Relaxed structures from a DFT study of the reaction O-AlBr2* + H2O → O-AlBr(OH)* + HBr (co-reactant's ligand exchange; following O-H* + AlBr3 → O-AlBr2* + HBr; the grafted Al is bonded to one O and one OH of the surface) on α-cristobalite SiO2(101) with 4.9 single silanols per nm²

They can include metastable forms, forms that only their symmetry keeps from distorting, and reference structures, such as a clean host or a free molecule. Many lattices were held, and may come from another functional. Learned potentials proposed many of the starting structures, and made any amorphous part.

A slab (1 Al, 1 Br, 16 H, 65 O and 32 Si atoms), relaxed in r2SCAN+rVV10 with the first 40 atoms held:
115
Lattice="12.8567 0 0 -2.0524 12.6918 0 0 0 25" pbc="T T F"
H 7.08 2.814 6
H 3.353 5.987 6
H -0.375 9.16 6
H 8.755 12.333 6
H 1.73 0.184 6.474
H 10.859 3.357 6.474
H 7.132 6.53 6.474
H 3.405 9.703 6.474
O 5.86 1.102 7.332
O 2.133 4.275 7.332
O 11.262 7.448 7.332
O 7.535 10.621 7.332
Si 6.589 2.542 7.355
Si 2.862 5.715 7.355
Si -0.866 8.888 7.355
Si 8.264 12.061 7.355
Si 2.254 0.294 7.843
O 9.266 0.518 7.774
Si 11.383 3.467 7.843
O 5.539 3.691 7.774
Si 7.656 6.64 7.843
O 1.812 6.864 7.774
Si 3.929 9.813 7.843
O 10.942 10.037 7.774
O 0 2.816 7.898
O 9.129 5.989 7.898
O 5.402 9.162 7.898
O 1.675 12.335 7.898
Si 5.232 0.017 8.345
O 2.383 1.84 8.29
Si 1.505 3.19 8.345
O 11.512 5.013 8.29
Si 10.634 6.363 8.345
O 7.785 8.186 8.29
Si 6.907 9.536 8.345
O 4.058 11.358 8.29
O 7.806 2.577 8.414
O 4.078 5.75 8.414
O 0.351 8.923 8.414
O 9.48 12.096 8.414
Si 1.646 8.062 8.846
Si 9.106 1.72 8.854
O 10.409 2.673 8.868
Si 5.377 4.896 8.861
O 6.684 5.846 8.865
O 2.953 9.016 8.868
Si 10.784 11.238 8.853
O -0.775 12.199 8.863
O 5.238 0.664 9.829
O 1.535 3.839 9.818
O 10.632 7.003 9.827
O 6.97 10.156 9.83
O 1.402 7.442 10.315
O 8.915 1.142 10.358
O 5.176 4.375 10.379
O 10.621 10.661 10.351
O 0.055 2.182 11.214
O 5.5 8.463 11.212
O 1.711 11.696 11.218
Si 4.548 0.414 11.265
Si 0.849 3.595 11.252
O 9.207 5.34 11.272
Si 9.979 6.767 11.282
Si 6.297 9.868 11.259
O 5.258 11.089 11.542
O -0.169 4.803 11.578
O 8.963 7.974 11.635
O 3.574 1.632 11.656
Si 1.904 7.662 11.834
Si 9.4 1.353 11.891
Si 5.641 4.572 11.923
Si 11.093 10.892 11.887
O 3.375 7.026 12.025
O 10.872 0.759 12.148
O 7.111 3.947 12.138
O 2.062 9.233 12.152
O -0.305 10.266 12.172
O -1.643 12.465 12.235
O 9.463 2.909 12.293
O 5.745 0.388 12.378
Si 12.426 1.142 12.367
O 1.999 3.608 12.386
Si 8.657 4.309 12.404
O 5.744 6.123 12.378
O 11.155 6.788 12.391
Si 4.881 7.493 12.368
O 7.41 9.909 12.428
Si 1.259 10.624 12.367
Si 5.031 12.242 12.629
Si -0.394 5.909 12.744
O 8.353 0.509 12.823
Si 3.323 2.773 12.79
O 0.88 6.907 12.832
Si 8.783 9.103 12.794
O 10.008 10.153 12.822
O 4.599 3.761 12.859
O 5.027 8.335 13.746
O -0.195 1.837 13.822
O 1.678 11.232 13.784
O 8.834 4.974 13.874
O 4.66 11.387 14.051
H 0.705 1.776 14.177
O 2.932 2.126 14.222
H 9.738 5.083 14.202
O -0.726 5.171 14.154
H 5.172 10.559 14.16
H -0.401 4.27 14.276
O 8.694 8.455 14.269
H 8.186 7.645 14.377
H 4.308 8.498 14.397
H 3.551 1.58 14.73
Al 2.972 11.149 14.905
O 3.376 9.566 15.471
H 2.96 9.156 16.229
Br 4.872 0.203 16.36

A slab (1 Al, 1 Br, 16 H, 65 O and 32 Si atoms), relaxed in r2SCAN+rVV10 with the first 40 atoms held:
115
Lattice="12.8567 0 0 -2.0524 12.6918 0 0 0 25" pbc="T T F"
H 7.08 2.814 6
H 3.353 5.987 6
H -0.375 9.16 6
H 8.755 12.333 6
H 1.73 0.184 6.474
H 10.859 3.357 6.474
H 7.132 6.53 6.474
H 3.405 9.703 6.474
O 5.86 1.102 7.332
O 2.133 4.275 7.332
O 11.262 7.448 7.332
O 7.535 10.621 7.332
Si 6.589 2.542 7.355
Si 2.862 5.715 7.355
Si -0.866 8.888 7.355
Si 8.264 12.061 7.355
Si 2.254 0.294 7.843
O 9.266 0.518 7.774
Si 11.383 3.467 7.843
O 5.539 3.691 7.774
Si 7.656 6.64 7.843
O 1.812 6.864 7.774
Si 3.929 9.813 7.843
O 10.942 10.037 7.774
O 0 2.816 7.898
O 9.129 5.989 7.898
O 5.402 9.162 7.898
O 1.675 12.335 7.898
Si 5.232 0.017 8.345
O 2.383 1.84 8.29
Si 1.505 3.19 8.345
O 11.512 5.013 8.29
Si 10.634 6.363 8.345
O 7.785 8.186 8.29
Si 6.907 9.536 8.345
O 4.058 11.358 8.29
O 7.806 2.577 8.414
O 4.078 5.75 8.414
O 0.351 8.923 8.414
O 9.48 12.096 8.414
Si 1.645 8.062 8.845
Si 9.107 1.72 8.856
O 10.409 2.674 8.868
Si 5.378 4.896 8.859
O 6.683 5.848 8.865
O 2.954 9.014 8.869
Si 10.784 11.238 8.854
O -0.774 12.198 8.864
O 5.236 0.671 9.822
O 1.536 3.835 9.82
O 10.646 7.008 9.823
O 6.951 10.155 9.836
O 1.394 7.446 10.314
O 10.617 10.656 10.35
O 8.924 1.149 10.364
O 5.183 4.368 10.375
O 0.063 2.173 11.219
O 9.206 5.338 11.244
O 1.74 11.681 11.219
Si 4.546 0.417 11.256
Si 0.856 3.587 11.257
Si 9.985 6.762 11.27
O 5.499 8.482 11.254
Si 6.309 9.882 11.284
O 3.557 1.624 11.642
O -0.167 4.793 11.581
O 8.966 7.965 11.619
O 5.273 11.094 11.603
Si 1.902 7.657 11.833
Si 9.411 1.366 11.897
Si 5.641 4.555 11.921
Si -1.756 10.879 11.884
O 3.372 7.005 12.001
O 7.119 3.951 12.145
O -0.292 10.259 12.15
O 10.878 0.766 12.165
O 2.068 9.221 12.169
O -1.643 12.452 12.233
O 9.478 2.924 12.295
O 5.752 0.422 12.358
Si 12.438 1.134 12.374
O 2.003 3.602 12.394
Si 8.666 4.319 12.391
O 5.737 6.109 12.38
O 11.152 6.778 12.387
Si 4.872 7.473 12.358
O 7.438 9.91 12.435
Si 1.27 10.617 12.371
Si -0.395 5.901 12.743
Si 5.029 12.278 12.652
O 8.355 0.542 12.837
Si 3.321 2.751 12.799
O 0.882 6.895 12.831
Si 8.799 9.081 12.792
O 10.027 10.129 12.824
O 4.602 3.742 12.851
O 4.963 8.327 13.749
O -0.165 1.82 13.83
O 8.867 5.013 13.85
O 1.656 11.233 13.788
O 4.608 11.503 14.104
H 0.744 1.767 14.168
O 2.966 2.092 14.224
H 9.777 5.057 14.18
O -0.747 5.169 14.152
O 8.686 8.396 14.248
H -0.379 4.29 14.305
H 8.445 7.464 14.293
H 5.034 10.637 14.254
H 4.462 8.053 14.525
H 3.622 1.524 14.703
Al 2.877 11.57 14.933
O 4.738 0.506 15.458
H 5.148 0.857 16.249
Br 3.235 9.923 16.473

A slab (1 Al, 1 Br, 16 H, 65 O and 32 Si atoms), relaxed in r2SCAN+rVV10 with the first 40 atoms held:
115
Lattice="12.8567 0 0 -2.0524 12.6918 0 0 0 25" pbc="T T F"
H 7.08 2.814 6
H 3.353 5.987 6
H -0.375 9.16 6
H 8.755 12.333 6
H 1.73 0.184 6.474
H 10.859 3.357 6.474
H 7.132 6.53 6.474
H 3.405 9.703 6.474
O 5.86 1.102 7.332
O 2.133 4.275 7.332
O 11.262 7.448 7.332
O 7.535 10.621 7.332
Si 6.589 2.542 7.355
Si 2.862 5.715 7.355
Si -0.866 8.888 7.355
Si 8.264 12.061 7.355
Si 2.254 0.294 7.843
O 9.266 0.518 7.774
Si 11.383 3.467 7.843
O 5.539 3.691 7.774
Si 7.656 6.64 7.843
O 1.812 6.864 7.774
Si 3.929 9.813 7.843
O 10.942 10.037 7.774
O 0 2.816 7.898
O 9.129 5.989 7.898
O 5.402 9.162 7.898
O 1.675 12.335 7.898
Si 5.232 0.017 8.345
O 2.383 1.84 8.29
Si 1.505 3.19 8.345
O 11.512 5.013 8.29
Si 10.634 6.363 8.345
O 7.785 8.186 8.29
Si 6.907 9.536 8.345
O 4.058 11.358 8.29
O 7.806 2.577 8.414
O 4.078 5.75 8.414
O 0.351 8.923 8.414
O 9.48 12.096 8.414
Si 1.645 8.061 8.847
Si 9.103 1.718 8.854
O 10.41 2.668 8.869
Si 5.38 4.898 8.852
O 6.684 5.849 8.865
O 2.953 9.014 8.868
Si 10.784 11.239 8.856
O -0.775 12.2 8.864
O 5.214 0.666 9.831
O 1.546 3.819 9.828
O 10.649 6.999 9.827
O 6.985 10.164 9.826
O 1.402 7.434 10.314
O 8.873 1.147 10.353
O 5.193 4.366 10.366
O 10.627 10.672 10.359
O 0.086 2.144 11.23
O 5.523 8.462 11.186
O 1.757 11.651 11.235
Si 4.573 0.378 11.286
Si 0.876 3.559 11.267
O 9.277 5.287 11.263
Si 10.017 6.732 11.285
Si 6.328 9.864 11.26
O -0.155 4.753 11.597
O 8.977 7.914 11.647
O 5.285 11.067 11.568
O 3.577 1.568 11.737
Si 1.926 7.631 11.83
Si 9.395 1.315 11.878
Si 5.686 4.574 11.896
Si -1.743 10.859 11.898
O 10.873 0.696 12.032
O 3.404 6.99 11.979
O 7.15 3.94 12.111
O 2.081 9.192 12.174
O -0.278 10.244 12.154
Si 12.404 1.096 12.345
O 9.49 2.864 12.315
O 5.791 6.125 12.348
Si 4.904 7.477 12.316
O -1.646 12.427 12.301
O 5.789 0.381 12.368
O 2.034 3.578 12.397
Si 8.7 4.275 12.398
O 11.198 6.767 12.388
O 7.446 9.87 12.421
Si 1.287 10.589 12.392
Si 5.049 12.209 12.668
O 8.381 0.472 12.841
Si 3.379 2.773 12.797
O 4.63 3.79 12.832
Si -0.365 5.873 12.753
O 0.926 6.848 12.832
Si 8.806 9.051 12.799
O 10.038 10.093 12.822
O 5.014 8.348 13.692
O 12.552 1.829 13.799
O 1.677 11.192 13.809
O 8.867 4.96 13.861
H 5.033 10.456 14.113
O 4.645 11.355 14.068
H -0.433 4.211 14.248
H 9.766 5.042 14.209
O -0.703 5.135 14.162
O 3.186 2.135 14.288
O 8.708 8.401 14.271
H 0.288 1.408 14.43
H 8.314 7.528 14.359
H 4.419 8.205 14.445
H 3.2 2.768 15.012
Al 2.931 11.408 14.973
H 4.402 0.883 15.334
O 4.991 0.232 15.728
Br 3.229 9.512 16.245
